DFT results

Y2Ru5GeB2 (P4/mbm)
functional: DFT-r2SCAN
unscreened plasma energy of free electrons: 3.63 eV
least unscreened plasma energy over polarisations: 2.82 eV
lowest plasmon: 20.08 eV
sunlight absorbed by an opaque piece: 47 %
daylight through a 10 nm film: 33 %
width of hyperbolic range: 0.00 eV